Simulation summary

* CuZn₃InS₅ (space group P1): DD-r2SCANH with spin-orbit coupling computed band gap 2.51 eV